## orthorhombic CsPbCl3 (Pnma), aluminum at the lead position, 25% Al-doped
DSH results
calculated gap between filled and empty levels: 0.000 eV

## Mg3Zn4Se7 (R3m), aluminum at the zinc position (site 3 of 4), 8.33% Al-doped
AM05 results
calculated gap between filled and empty levels: 0.000 eV

## TaP (I4_1md), manganese at the tantalum position, 25% Mn-doped
HISS results
remark: doubtful: the moment doesn't fit the electron count, so bands are partly filled on this k-mesh
calculated gap between filled and empty levels: 0.000 eV
net spin moment of the cell: 2.593 μB
largest spin moment on one atom: 4.043 μB

## FeSi-type RuSi (P213), Li substituting for Ru, 1 in 16
r²SCAN+rVV10 results
calculated gap between filled and empty levels: 0.000 eV